Simulation summary

r2SCAN gives a Ga atom (bonded to 4 O; 3.79 Å from the defect) at interstitial H (charge -1; as H on metal; nearest metals In at 1.8 Å, In at 2.6 Å, In at 3.2 Å, In at 3.4 Å and Ga at 3.4 Å) in amorphous In-Ga-Zn-O (In:Ga:Zn = 1:2:1) (remark: not checked against measurements; a learned potential made the glass; usually not the lowest form at this charge; without the cell's charged background, about 0.2 eV higher per unit of positive charge; with the core hole its sign may differ) a Ga 1s XPS binding energy shift (initial-state approximation) referenced to the mean of all Ga sites in the defect-free film of 0.38 eV and a ΔEB(Ga 1s, initial state) with respect to the same site in the defect-free cell of 0.12 eV.
r2SCAN predicts that a C-for-Al substitution (C_{Al}) in intermetallic Al3Hf (I4/mmm) (the 2b Al site, D022 structure) (remark: not checked against measurements) has a relative formation energy of C (most stable site = 0) under extreme Al-rich conditions, at which a native defect forms at no energy cost of 1.67 eV, a relative formation energy of C (most stable site = 0) under extreme Hf-rich conditions, at which a native defect forms at no energy cost of 0.86 eV and an E_f − E_f,min for C sites at mid-range chemical potentials of 1.26 eV.
RPBE predicts that vacancy-mediated Ni diffusion on the Ag sublattice in fcc metallic silver (path: the lowest for long-range travel) (remark: a rival form or path lies close; the same calculation in PBEsol missed its lab check) has a volume of migration, defined as +∂Em/∂p of 4.2 Å^3, a rate of change of the diffusion barrier with equibiaxial tensile strain in the (111) plane, lowest value over orientations of -29 meV/%, a strain derivative of the migration barrier for biaxial strain in the (111) plane (tensile positive), maximum over orientations of -15 meV/%, a minimum strain derivative of the migration barrier over orientations, uniaxial stress along [100] (tensile strain positive) of -43 meV/% and a max. dE_m/dε over orientations (uniaxial stress ∥ [100], tensile ε > 0) of 17 meV/%.
scalar-relativistic r2SCAN predicts that the Ag–Au pair (neutral atoms, isolated) (lowest electronic state found, spin-unrestricted) has a number of spin-up minus spin-down electrons with the atoms 1.8 Å apart of 0.00, a number of spin-up minus spin-down electrons with the atoms 2 Å apart of 0.00, a number of spin-up minus spin-down electrons with the atoms 2.2 Å apart of 0.00 and a number of spin-up minus spin-down electrons with the atoms 2.4 Å apart of 0.00.